DFT results

Calculations on the (100) face of YRhAu2 in I4/mmm, no. 139 (slab thickness = 8.0 Å) with r²SCAN+SOC yield a calculated band gap of 0.00 eV.
With HSE06, we obtain for the (010) surface of MgCu2In2S5 in Cm (3.9 Å film) a calculated band gap of 2.18 eV.